First-principles data

TaWAs2 (Pmm2), -3.6% biaxial strain in the (100) plane | PET-OMat-S (machine-learned potential) | lowest zone-centre optic mode frequency (negative when imaginary): 73.64 cm-1